Simulation summary

Formula	Case	Functional	Remark	Charge transition level ε(+1/0) relative to the VBM at +2% biaxial strain in the (001) plane, most favorable defect orientation [eV]
diamond cubic Si	substitutional Sb atom neighboring a substitutional Se atom, in its lowest form at each charge	HSE06	a charge isn't stable at this strain	0.810